{"formula": "tetragonal CaO6Sr2W", "xc": "WC", "remark": "doubtful: it includes the strain energy of another functional's geometry", "formation enthalpy [eV/atom]": -2.86}
{"formula": "rhombohedral SrPdBr6 (strontium palladium bromide)", "sg": "No. 148", "xc": "r2SCAN", "theoretical VBM–CBM gap [eV]": 1.01}
{"formula": "orthorhombic SnGe3 (tin germanide)", "sg": "No. 63", "xc": "BEEF-vdW", "electronic density of states near the Fermi level (within about 0.2 eV) [states/eV per atom]": 0.053}
{"formula": "orthorhombic AlAsInSb", "sg": "No. 25", "case": "at 1 GPa", "xc": "SevenNet-0 (machine-learned potential)", "atomic volume [Å3/atom]": 29.1}
{"formula": "tetragonal Al2Se4Te", "sg": "No. 87", "case": "+2% biaxial strain in the (001) plane", "xc": "r2SCAN", "εzz (z normal to the (001) plane) [%]": -0.567}
{"formula": "monoclinic Hf2S2Se6SnZr", "sg": "No. 5", "xc": "SOGGA", "electronic density of states near the Fermi level (within about 0.4 eV) [states/eV per atom]": 0.211}
{"formula": "rhombohedral RuAlCl6 (ruthenium aluminum chloride)", "sg": "No. 166", "case": "+1% uniaxial strain along [0001]", "xc": "r2SCAN+rVV10", "remark": "not the ground state", "atomic volume [Å3/atom]": 30.3}
{"formula": "ZrIrAgAl", "sg": "F-43m", "xc": "r2SCAN", "electronic density of states near the Fermi level (within about 0.2 eV) [states/eV per atom]": 0.673, "Fermi-surface average of vF [10⁵ m/s]": 3.769}
{"formula": "monoclinic CsLi2Au3Br6 (cesium lithium gold bromide)", "sg": "No. 12", "xc": "HSE06", "theoretical minimum direct band gap [eV]": 3.845}
{"formula": "Mg3HgTe4", "sg": "P-43m", "case": "+1.5% uniaxial strain along [001]", "xc": "r2SCAN", "lowest zone-center optical phonon frequency (negative if imaginary) [1/cm]": 33.40}
{"formula": "tetragonal Cu2LaLuO2Se2", "sg": "No. 99", "case": "-2.4% uniaxial strain along [100]", "xc": "PBEsol", "theoretical minimum direct band gap [eV]": 1.037}
{"formula": "monoclinic K2Ag2ZrSe4 (potassium silver zirconium selenide)", "sg": "No. 12", "xc": "r2SCAN", "crystal density [g/cm3]": 5.052, "mean nearest-neighbour (NN) spacing [Å]": 2.797, "unit-cell edge length a [Å]": 15.31, "unit-cell edge length b [Å]": 4.086, "unit-cell edge length c [Å]": 7.883, "conventional unit cell angle β [°]": 110.9}
{"formula": "monoclinic Ba2AgCuS4 (barium silver copper sulfide)", "sg": "No. 12", "case": "on the lattice of Sr2AgCuS4", "xc": "PBEsol+DMFT", "largest paramagnetic-state d-shell local moment at long times [Bohr magnetons]": 0.009, "largest instantaneous d-shell magnetic moment [Bohr magnetons]": 0.572}
{"formula": "Be2CdZn3Te6", "sg": "P3m1", "xc": "PBEsol", "remark": "without LO-TO splitting", "maximum zone-center phonon frequency (no LO-TO splitting) [1/cm]": 482}
{"formula": "orthorhombic SrCu2Te2 (strontium copper telluride)", "sg": "No. 69", "xc": "PET-OMat-S (machine-learned potential)", "atomic volume [Å3/atom]": 24.6}
{"formula": "hexagonal vanadium monophosphide (VP)", "sg": "No. 187", "xc": "LDA", "remark": "doubtful: it includes the strain energy of another functional's geometry", "energy relative to the NiAs-type phase [meV/atom]": 12.05}
{"formula": "rhombohedral NaAlS2 (sodium aluminum sulfide)", "sg": "No. 160", "xc": "PBEsol", "hole eff. mass (directional harmonic avg.) [m_0]": 0.747, "G_VRH [GPa]": 34.15, "Hill-averaged Young's modulus [GPa]": 86.66, "C11 [GPa]": 136.4, "C12 [GPa]": 43.45}
{"formula": "tetragonal RbKCa2As2 (rubidium potassium calcium arsenide)", "sg": "No. 99", "xc": "r2SCAN", "atomic volume [Å3/atom]": 34.3}
{"formula": "tetragonal Sr2Ir2GaSi (strontium iridium gallium silicide)", "sg": "No. 99", "xc": "r2SCAN", "ρab (phonon-limited, 300 K) [μΩ-cm]": 36.87, "c-axis resistivity due to electron-phonon scattering at 300 K [μΩ-cm]": 30.47, "electron-phonon mass enhancement parameter λ": 0.281, "conduction-electron mean free path at 300 K [nm]": 6.758}
{"formula": "tetragonal As2Ga5P3", "sg": "No. 119", "xc": "r2SCAN", "atomic volume [Å3/atom]": 21.2}
{"formula": "orthorhombic CdMgSSe", "sg": "No. 25", "case": "-0.75% biaxial strain in the (001) plane", "xc": "HSE06", "theoretical VBM–CBM gap [eV]": 1.63}
{"formula": "tetragonal intermetallic SrAuZn2Sn", "sg": "No. 107", "xc": "HISS", "theoretical VBM–CBM gap [eV]": 0.00}
{"formula": "La3AsPSe", "sg": "C2/c", "xc": "r2SCAN+SOC", "electronic density of states near the Fermi level (within about 0.4 eV) [states/eV per atom]": 0.337, "excess enthalpy over a mechanical mixture of Immm La3As2Se and Immm La3P2Se [meV/atom]": 1.607}
{"formula": "InGaScP3", "sg": "P63mc", "xc": "HSE06", "remark": "doubtful: it includes the strain energy of another functional's geometry", "formation enthalpy [eV/atom]": -0.61}